When an O atom (bonded to 2 Ga and 1 Zn; 3.68 Å from the defect) at an O vacancy (charge +2; the missing O was bonded to 1 Ga and 2 Zn; nearest metals Zn at 1.9 Å, Ga at 2.1 Å, Zn at 2.6 Å, Zn at 2.8 Å and Zn at 3.3 Å) in InGaZnO<sub>4</sub> in the amorphous state is calculated with HSE06 on r2SCAN geometries (remark: such values missed their lab check; a learned potential made the glass), the NQCC C_Q for ¹⁷O is 3.52 MHz.
We ran LAK on r2SCAN geometries on an O atom (bonded to 2 In and 2 Zn at 1.94 to 2.20 Å) in amorphous indium gallium zinc oxide with an atomic ratio of In:Ga:Zn = 2:1:2 (defect-free, quenched sample 3) (remark: such values missed their lab check; a learned potential made the glass) and found that its NQCC C_Q for ¹⁷O is -0.76 MHz.
When an O atom (of a hydroxyl; neighbours Zn at 2.02 Å (which has 4 O), In at 2.25 Å (5 O), In at 2.40 Å (5 O); H at 0.992 Å; 0.99 Å from the defect) at interstitial H (charge +1; as a hydroxyl; nearest metals Zn at 2.5 Å, In at 2.6 Å, Ga at 2.6 Å, In at 2.7 Å and In at 3.0 Å) in amorphous In-Ga-Zn oxide (In:Ga:Zn = 4:1:1) is calculated with r²SCAN (remark: such values missed their lab check; a learned potential made the glass), the NQCC C_Q for ¹⁷O is -4.35 MHz and the electric field gradient asymmetry parameter is 0.23.